Zr2NiAsP (P63/mmc), (11-20) surface, 3.8 Å film | r²SCAN+rVV10 | density of states within about 0.2 eV of the Fermi level 0.874 states/eV per atom